DFT results

Nb2MnS6 (C2/m) by r2SCAN (remark: With all its spins parallel, the crystal lies 34 meV per spin above this order in r2SCAN+rVV10, which is far less than in the model. So its spins don't follow the model, and none of these values can be relied on) -> Weiss temperature -636 K
Y2WO6 (yttrium oxytungstate) (P2_12_12_1), point defect W_Y, Wyckoff site 4a, x = 0.02, y = 0.1, z = 0.47 by r²SCAN with HSE06 band edges -> ZPL energy for hole capture by the +2 charge state 3.39 eV, relaxation energy E_rel (hole capture, initial charge +2) 0.81 eV, mean energy of the phonons coupled to hole capture by a centre of charge +2 76 meV, lower-bound Huang-Rhys factor for capture of a hole by the defect with charge +2 10.6, classical barrier ΔEb for non-radiative hole capture in the +2 charge state 2.06 eV, peak photon energy emitted if hole capture by the +2 charge state is radiative 2.58 eV
SiO2 (silica) (I-42d), absolute temperature 300 K by r2SCAN -> four-phonon percentage of the total scattering rate of heat-carrying phonons 10, coherence contribution to lattice thermal conductivity in percent 3
Ag2AuSiTe4 (I-42m), 197Au Mössbauer spectrum by r²SCAN+rVV10 -> gold quadrupole splitting Δ 0.85 mm/s, Au-site Vzz 8.05 ×10²¹ V/m², electric field gradient asymmetry η at the gold nucleus 0.00